crystal; space group; case; measured; theory; remark; result
amorphous-phase InGaZnO4; -; "O atom (bonded to 3 In and 1 Ga; 3.04 Å from the defect) at interstitial H (charge +1; as a hydroxyl; nearest metals In at 2.4 Å, In at 2.6 Å, Ga at 2.9 Å, In at 3.0 Å and Ga at 3.1 Å)"; -; r²SCAN; "such values missed their lab check; a learned potential made the glass"; "NQCC C_Q for ¹⁷O 1.86 MHz; η (EFG) 0.30"
the reaction MoH2Cp2* + H* → MoHCp2* + H2* on Mo(111); -; -; -; harmonic transition-state theory on rev-vdW-DF2; "this method missed its lab check on barriers; the barrier may be far too high, as the path may not begin at the reactant's lowest pose"; "log10(k_f/s⁻¹) at 200 °C, per site at unit coverages -0.6; log10(k_f/s⁻¹) at 300 °C, per site at unit coverages 1.8; log10(k_f/s⁻¹) at 400 °C, per site at unit coverages 3.5; log10 k_b (s⁻¹ per site, unit coverages) at 300 °C -4.0"
substitutional N on the O site in amorphous In-Zn-O (In:Zn = 1:2); -; in place of an O atom that was bonded to four In atoms at 2.11, 2.13, 2.26 and 2.32 Å; -; HISS; "a learned potential made the glass; not checked against measurements, and a related check on crystals missed; one site in one model; includes a lasting rearrangement of the glass"; "(+/-) thermodynamic transition level below the conduction band edge 1.02 eV; (+/-) thermodynamic transition level above the valence band edge 1.92 eV"
a-InGaZnO (In:Ga:Zn = 4:2:3); -; "Zn atom (bonded to 5 O; 3.75 Å from the defect) at interstitial H (charge -1; as H on metal; nearest metals In at 1.8 Å, Zn at 2.3 Å, In at 2.8 Å, Zn at 3.0 Å and Zn at 3.1 Å)"; -; r²SCAN; "not checked against measurements; a learned potential made the glass; usually not the lowest form at this charge; without the cell's charged background, about 0.2 eV higher per unit of positive charge; with the core hole its sign may differ"; "Zn 1s binding energy shift in the initial-state approximation, relative to the Zn mean in the pristine film -0.14 eV; ΔE_B(Zn 1s, initial state) with respect to the same site in the defect-free cell -0.01 eV"
a-InGaZnO (In:Ga:Zn = 1:1:2); -; "O atom (bonded to 1 In and 3 Zn; 2.58 Å from the defect) at an O vacancy holding two H (charge 0; as two H on metals; the missing O was bonded to 2 In and 2 Zn; nearest metals Zn at 2.1 Å, Zn at 2.2 Å, In at 2.2 Å, In at 2.5 Å and Zn at 3.5 Å)"; -; r²SCAN; "not checked against measurements; a learned potential made the glass; with the core hole its sign may differ"; "O 1s binding energy shift in the initial-state approximation, relative to the O mean in the pristine film 0.62 eV; ΔE_B(O 1s, initial state) with respect to the same site in the defect-free cell 0.18 eV"
Ti segregant at the O-terminated Cu(111)/α-Al2O3(0001) coincidence interface; -; interfacial solute density of one atom per 0.72 nm², 13:4 surface cells in coincidence at 13.9°, Al2O3 side strained by -4.2% and -4.2%; -; r²SCAN; "this method missed its lab check; an idealized interface, with no sites tried inside the Al2O3; a lower, rearranged form isn't counted; the host has moments that may be an artifact; the conductor would break within itself first; the fracture surfaces are metastable; the bare oxygen-rich face may have a lower form"; "free-surface minus interface segregation energy per solute atom (Rice-Wang, negative = embrittling), with the solute on the Cu fracture surface 5.49 eV; segregation-induced change in ideal work of fracture per unit area, solute ending up on the Cu fracture surface 1.22 J/m^2"
hexagonal Ru; P63/mmc, no. 194; randomly located boron interstitial defects (B_i), concentration of 6.2 per 100 host sites; -; r²SCAN on PBEsol geometries; -; "approximate relative contribution of ruthenium to the PDOS at E_F 100 %; approximate relative contribution of boron to the PDOS at E_F 0.0 %"
InCl3 adsorbed on clean Si(100)-(2×2), primitive cell, buckled dimers; -; non-dissociative adsorption, θ = 0.85 nm⁻²; -; ωB97M-V//r²SCAN+rVV10; "the same calculation in r2SCAN+rVV10 missed its lab check; partly dissociated, with a bond stretched by over 18%; counts from the monomer, though the vapour can be largely dimers; at best metastable, as a reacted form is lower in r2SCAN+rVV10"; E_slab+ads − E_slab − E_ads,free -3.56 eV
tetragonal (P42/nmc) Hf0.5Zr0.5O2 with Al on 12.5% of the cation sites, Ge on 6.25% of the cation sites and compensating vacancies on 3.12% of the O sites; -; stress-free, one quasi-random Hf13Zr13Al4Ge2O62 cell; -; HSE06 on r²SCAN+rVV10 geometries; "not checked against measurements; the tetragonal cell is distorted, and is tetragonal only on average"; computed energy band gap (counting any defect levels) 5.52 eV
one Li atom on suspended single-layer 1H-MoSe2 with one O substituting for Se on the upper side; -; landing site when arriving from above, periodic 81-atom sheet; -; HSE06+rVV10 on r²SCAN+rVV10 geometries; the spin state depends on the k-mesh; "E_HOMO − E_vac (atom side) -4.03 eV; energy of the lowest unoccupied state referenced to the atom-side vacuum level -3.67 eV"
vitreous HfAl2O5; -; reaction Al-O + H2O → Al-OH + H-O of one molecule with one Al-O bond, at a 1.75 Å scissile bond chosen as representative, where the attacked aluminum has 4 O ligands and the leaving oxygen binds 1 Al and 2 Hf at 96° and 126° to the bond; -; r²SCAN on r²SCAN+rVV10 geometries; "the same calculation in r2SCAN+rVV10 missed its lab check on reaction energies; a learned potential made the glass; other bonds change too; the search is unsure in glasses with a metal; the attacked bond doesn't fully break; includes a lasting rearrangement of the glass"; ΔE_r with respect to the isolated gas molecule and the empty glass host (exothermic if < 0) 0.62 eV
amorphous In-Zn-O with In:Zn = 1:1; -; Zn atom (bonded to 4 O at 1.91 to 2.10 Å), non-defective cell, melt-quench realization 4; -; LAK on r²SCAN geometries; "such values missed their lab check; a learned potential made the glass"; ⁶⁷Zn quadrupole coupling C_Q (eQV_zz/h) 27.7 MHz
the reaction CH3OH* → CH3* + OH* on Ni-terminated δ-Ni2Si(100) (axes b < a < c); -; -; -; harmonic transition-state theory on RPBE//rev-vdW-DF2; -; "log₁₀ of the forward rate constant k_f (s⁻¹) at 200 °C -2.8; log₁₀ of the forward rate constant k_f (s⁻¹) at 300 °C -0.2; log₁₀ of the forward rate constant k_f (s⁻¹) at 400 °C 1.6; log10 k_b (s⁻¹ per site, unit coverages) at 300 °C -4.2; log10 of the reactive sticking probability at 300 °C -13.8"
adsorbed SiH2Cl2 on TMS-capped α-cristobalite SiO2(101), 2.4 O-TMS/nm² and 2.4 OH/nm²; -; non-dissociative adsorption, θ = 0.61 nm⁻²; -; RPBE-D3//r²SCAN+rVV10; "not checked against measurements; distant slab atoms move, so it may depend on the cell's size; one of several forms of this termination"; E_slab+ads − E_slab − E_ads,free -0.35 eV
HfB12; Fm-3m; r2SCAN structure; -; r²SCAN+SOC + Boltzmann transport with a constant mean free path; the same calculation in r2SCAN missed its lab check; low-field ordinary Hall constant at 295 K (positive if hole-like) -2.28 ×10⁻¹⁰ m³/C
amorphous In-Ga-O with In:Ga = 1:1; -; "In atom (with a share of the trapped electrons; neighbours O at 2.09, 2.18, 2.24 and 2.36 Å; nearest metal In at 2.98 Å; 1.72 Å from the defect) at an O vacancy (charge 0; the missing O was bonded to 3 In; nearest metals In at 1.7 Å, In at 1.9 Å, In at 2.6 Å, Ga at 3.4 Å and Ga at 3.5 Å)"; -; HSE06 ΔSCF on r²SCAN geometries; "not checked against measurements; a learned potential made the glass"; E_B(In 3d) − ⟨E_B(In 3d, defect-free film)⟩ -0.20 eV
the 180° domain wall on (11-20) in wurtzite Al0.958B0.042N; -; the armchair inversion boundary, one random arrangement of 240 sites; -; r²SCAN on r²SCAN+rVV10 geometries; not checked against measurements; "domain wall energy 296 mJ/m²; mean areal energy barrier for flat-wall motion over one step 284 mJ/m²"
zinc-blende InP; F-43m; C on In's site; -; r²SCAN+rVV10 with HSE06 band edges; this method missed its lab check; "highest thermodynamically stable charge state 1 e; lowest stable charge state -1 e"
amorphous In-Ga-Zn oxide (In:Ga:Zn = 3:1:2); -; "O atom (bonded to 2 In and 2 Zn; 3.55 Å from the defect) at interstitial H (charge -1; as H on metal; nearest metals Ga at 1.7 Å, In at 1.9 Å, Zn at 2.2 Å, Ga at 3.0 Å and In at 3.4 Å)"; -; LAK on r²SCAN geometries; "such values missed their lab check; a learned potential made the glass; the structure isn't a minimum in HSE06; usually not the lowest form at this charge"; NQCC C_Q for ¹⁷O -0.99 MHz
gaseous TeOF4⁻; -; doublet, anion of: tetrafluorooxotellurium; -; ωB97X-D3(BJ); -; "energy of zero-point vibrations 0.273 eV; lowest harmonic vibrational frequency 120 1/cm; highest vibrational frequency in the harmonic approximation 913 1/cm"
pristine TiN(100); -; O atom (bonded to Ti of the surface) of adsorbed atomic O, surface coverage 0.86 nm⁻²; -; r²SCAN ΔSCF on r²SCAN+rVV10 geometries; "its lab check passed, but had no case like this; a bond of the surface opens"; E_B(O 1s) (E_F = 0, calibrated to one experimental line) 528.96 eV
the reaction CH3CH2CH2CH2* → CH3CH2CHCH2* + H* on Rh(111); -; -; -; harmonic transition-state theory on optB88-vdW//rev-vdW-DF2; the same calculation in rev-vdW-DF2 missed its lab check on barriers; "log₁₀ of the forward rate constant k_f (s⁻¹) at 200 °C 9.1; log₁₀ of the forward rate constant k_f (s⁻¹) at 300 °C 9.8; log₁₀ of the forward rate constant k_f (s⁻¹) at 400 °C 10.3; log10 k_b (s⁻¹ per site, unit coverages) at 300 °C 6.9"
the gas-phase dissociative ionization e⁻ + InHF → InF + H⁺ + 2 e⁻; -; -; -; CCSD(T)//ωB97X-D3(BJ); not checked against measurements; reaction threshold energy from thermochemistry at 0 K 14.24 eV
TiCl2 adsorbed on Si-terminated C54 TiSi2(111) with 13.2 × 10¹⁴ atoms/cm² of predeposited Si; -; A = 1.36 nm²; -; rev-vdW-DF2; the search may have missed a lower arrangement of the layer; "net atoms-in-molecules (AIM) charge of the adsorbate 0.41 e; change in work function due to adsorption 0.28 eV; highest-frequency harmonic mode of the adsorbate 439 1/cm"
gaseous RhI; -; name: rhodium monoiodide; -; ωB97M-V//ωB97X-D3(BJ); -; ground-state multiplicity 3
freestanding ZrO2 membrane with (100) faces and 6 cation layers, derived from the antipolar orthorhombic Pbca polymorph; -; indexed with a = 10.1 Å, b = 5.3 Å, c = 5.1 Å, coverage of 3 H2O per 27 Å² on each surface; -; r²SCAN+rVV10; not checked against measurements; "interlayer spacing between cation layers 1 and 2 (numbered from the surface, averaged over both faces) 2.315 Å; interlayer spacing between cation layers 2 and 3 (numbered from the surface, averaged over both faces) 2.707 Å; interlayer spacing between cation layers 3 and 4 (numbered from the surface, averaged over both faces) 2.326 Å"
Co(CH2CCH2)(CO)* dissociation into Co(CH2CCH2)* and CO* on Co(0001); -; -; -; rev-vdW-DF2; this method puts whole depositions too far uphill; reaction energy at infinite separation of the adsorbed species 0.33 eV
an isolated pair of neutral Si and Os atoms; -; lowest electronic state found, spin-unrestricted; -; scalar-relativistic r²SCAN; -; "mean-square total spin ⟨S²⟩ at a distance of 1.2 Å 0.00; mean-square total spin ⟨S²⟩ at a distance of 1.3 Å 0.35; mean-square total spin ⟨S²⟩ at a distance of 1.4 Å 2.02; mean-square total spin ⟨S²⟩ at a distance of 1.5 Å 2.02; mean-square total spin ⟨S²⟩ at a distance of 1.6 Å 2.02; mean-square total spin ⟨S²⟩ at a distance of 1.8 Å 2.03"
the reaction AlH(CH3)Cl* → AlH(CH3)* + Cl* on Al-terminated Al3Ta(110); -; -; -; rev-vdW-DF2; -; "r(Al···Cl) of the scissile bond in the transition structure 3.29 Å; imaginary frequency of the transition state (magnitude, rigid slab) 49 1/cm; net atomic Bader charges summed over the adsorbate in the transition state -1.09 e; change in forward activation energy on including zero-point energy -0.01 eV"
bixbyite In2O3; Ia-3, no. 206; N_O-F_i complex, charge -1, spin 1/2, about C1 symmetry, nucleus: O with 4 In at 2.17 to 2.21 Å, 2.8 Å from the atom with the most spin; -; HSE06; a lower, rearranged state exists; "principal component of A(¹⁷O) with the smallest absolute value -5.22 MHz; intermediate-magnitude principal value of the ¹⁷O hyperfine tensor -5.57 MHz; largest-magnitude principal value of the ¹⁷O hyperfine tensor -24.9 MHz; core spin-polarisation contribution to A_iso(¹⁷O) 5.19 MHz"
hexagonal ZrBe5; P6/mmm, no. 191; -; a = 4.564, c = 3.485 Å (CaCu5 type); r²SCAN; -; "lattice constant a 4.564 Å; length of lattice vector c 3.459 Å"
GaN; -; V_N, +2 charge state, S = 1/2, near-C3v symmetry; -; r²SCAN on HSE06 geometries; this charge is never the stable one; "spin population summed over all Ga atoms 0.63 electrons; spin population summed over all N atoms 0.37 electrons"